First-principles data

Calculations on the gas-phase protolysis TaBr2F3 + HF → TaBrF4 + HBr with r2SCAN-D4//ωB97X-D3(BJ) (remark: the same calculation in ωB97M-V missed its lab check on activation energies) yield an activation enthalpy at 298 K (from separated reactants, singlet path) of -28.1 kJ/mol.